Simulation summary

otherwise H-passivated Ge(001)-2×1 surface, reaction SiHCl3(g) → SiHCl2* + Cl* (dissociative adsorption; SiHCl2 goes to the Ge atom and Cl to the B atom) at the two atoms of one dimer (bare Ge and bare B), in-plane supercell area 2.56 nm² | r2SCAN+rVV10 (remark: its electronic state is in doubt) | new Si-Ge bond length in the product 2.37 Å | new Cl-B bond length in the product 1.84 Å